We ran ωB97X-D3(BJ) on gaseous MoO2(NH2)(iPr-amd) (name: amido(N,N'-diisopropylacetamidinato)dioxomolybdenum) and found that its largest N–Mo–O bond angle is 122 degrees and its O–Mo–O angle is 113 degrees.